{"formula": "MoWTe2S2", "sg": "Pmma, No. 51", "xc": "r²SCAN+rVV10", "volumetric mass density [g/cm^3]": 7.56, "formation energy with respect to competing phases [meV per atom]": 49, "cohesive energy of the solid [eV/atom]": 4.80}
{"formula": "3R-NbS2", "sg": "R3m, No. 160", "xc": "vdW-DF3-opt2", "volume [Å^3/atom]": 19.1}
{"formula": "Ni2Co2Ca", "sg": "I4/mmm, No. 139", "xc": "DFT-r2SCAN", "volumetric mass density [g/cm^3]": 6.22, "formation energy with respect to competing phases [meV per atom]": 238, "cohesive energy of the solid [eV/atom]": 3.99, "density of states at the Fermi level [per eV per atom]": 0.91}
{"formula": "InSbSeS2", "sg": "R3m", "xc": "r²SCAN+rVV10, harmonic", "lowest zone-center optical phonon frequency from r2SCAN (imaginary modes shown as negative) [cm⁻¹]": 51, "highest optical phonon frequency at the Gamma point calculated with r2SCAN without LO/TO splitting [cm⁻¹]": 282, "lowest phonon frequency at cell-doubling wave vectors from r2SCAN (negative values denote imaginary modes) [cm⁻¹]": 19, "frequency of the most unstable phonon mode from r2SCAN (negative, or 0 if all modes are stable) [cm⁻¹]": 0, "maximum phonon frequency (r2SCAN) [cm⁻¹]": 294, "mode-averaged phonon frequency ω_avg from the r2SCAN meta-GGA [cm⁻¹]": 152}
{"formula": "o-HfO2", "sg": "Pca21, No. 29", "xc": "DFT-HSE06", "calculated minimum direct band gap [eV]": 6.33, "experimental value": "HfO2 (phase not stated): smallest direct gap = 5.9 eV"}
{"formula": "SnBeCs2Te4", "sg": "Fddd, No. 70", "case": "temperature: 300", "xc": "r²SCAN+rVV10", "κ_L,c(300 K) from DFT (r2SCAN) + phonon BTE [W/m·K]": 0.22}
{"formula": "Rh2Te", "sg": "Pnma, No. 62", "xc": "DFT-PBEsol", "total magnetic moment per atom [μB per atom]": 0.00}
{"formula": "Al4CuO8H3", "sg": "R-3m, No. 166", "xc": "DFT-r2SCAN", "bulk modulus B_0 [GPa]": 188}
{"formula": "MgSb2I2", "sg": "R3m, No. 160", "case": "(11-26) surface plane", "xc": "r²SCAN+rVV10", "surface energy per unit area [J/m^2]": 0.47}
{"formula": "TaLuPbSrO6", "sg": "P21, No. 4", "case": "gap: HSE06, wavelength: 193, period: 100, width: 30, height: 150", "xc": "Meep, on r²SCAN with the gap of HSE06", "wire-grid polarizer extinction ratio at 193 nm [dB]": 36.5, "wire grid polarizer transmission (193 nm) [%]": 22}
{"formula": "Ge2Si", "sg": "P42/ncm, No. 138", "xc": "r²SCANh", "calculated minimum direct band gap [eV]": 2.13, "calculated band gap with SOC [eV]": 1.33, "volumetric mass density [g/cm^3]": 4.28, "formation energy with respect to competing phases [meV per atom]": 51}
{"formula": "TaCu3Te4", "sg": "Pc, No. 7", "xc": "DFT-r2SCAN", "volumetric mass density [g/cm^3]": 7.46, "formation energy with respect to competing phases [meV per atom]": 288, "cohesive energy of the solid [eV/atom]": 3.63, "density of states at the Fermi level [per eV per atom]": 0.49}